Computed values

At the AM05 level, NiCo (Pm-3m) shows an average DOS within approximately ±0.2 eV of the Fermi level of 1.843 states/eV per atom, an average Fermi velocity of 2.136 10⁵ m/s, a spin polarisation near the Fermi level of -80.15 % and a largest local spin magnetic moment μ_spin of 1.658 μB. In the lab, NiCo (Fm-3m) shows an ordered moment of 1.8 μB (for Co, neutron diffraction).
According to MS1, CuEuSBr (P4/nmm) has an average DOS within approximately ±0.2 eV of the Fermi level of 1.638 states/eV per atom, a spin polarisation near the Fermi level of 97.74 % and a largest local spin magnetic moment μ_spin of 6.587 μB.
At the LDA level, In2Pd6Sc (P-62m) shows an average DOS within approximately ±0.2 eV of the Fermi level of 0.412 states/eV per atom.
According to r2SCAN, Ni6TaAs (P4/mmm) has an average DOS within approximately ±0.2 eV of the Fermi level of 0.723 states/eV per atom.
According to rev-vdW-DF2, Sb2B2N3P (R3m) (remark: doubtful: the average over energy may be far from the value at the Fermi level itself, and can even change the other way) has an average DOS within approximately ±0.2 eV of the Fermi level of 0.275 states/eV per atom.
According to GAM, Ge2TiTe4 (C2/m) (remark: doubtful: the average over energy may be far from the value at the Fermi level itself, and can even change the other way) has an average DOS within approximately ±0.2 eV of the Fermi level of 0.367 states/eV per atom.
At the r2SCAN level, TaP (Cmcm) ((001) plane strained biaxially by -2%) shows an average DOS within approximately ±0.2 eV of the Fermi level of 0.384 states/eV per atom, an average Fermi velocity of 4.922 10⁵ m/s, a strain energy per atom of 13.91 meV/atom and a mean biaxial stress (tension positive) of -7.696 GPa.
At the r2SCAN level, Ru3Mo2W3 (Pm) shows an average DOS within approximately ±0.2 eV of the Fermi level of 0.946 states/eV per atom.
According to LDA, Cu5NiPt4 (P4/mmm) (biaxially strained by +2% in the (001) plane, cell otherwise fixed) (remark: doubtful) has an average DOS within approximately ±0.2 eV of the Fermi level of 1.119 states/eV per atom, a spin polarisation near the Fermi level of -21.27 % and a largest local spin magnetic moment μ_spin of 0.322 μB.
At the SCAN level, TaHfS2Te2 (P3m1) shows an average DOS within approximately ±0.2 eV of the Fermi level of 0.531 states/eV per atom.
According to LDA, IrCo5 (P4/mmm) has an average DOS within approximately ±0.2 eV of the Fermi level of 1.408 states/eV per atom, a spin polarisation near the Fermi level of -38.42 % and a largest local spin magnetic moment μ_spin of 1.631 μB.
According to r2SCAN, ZrCo3Ge2Si2 (Pm) has an average DOS within approximately ±0.2 eV of the Fermi level of 0.606 states/eV per atom, a Voigt–Reuss–Hill shear modulus of 48.01 GPa, an E_VRH of 129.8 GPa, an isotropic Poisson ratio (VRH) of 0.352, an isotropic aggregate VP of 5.427 km/s and a polycrystalline shear wave velocity of 2.595 km/s.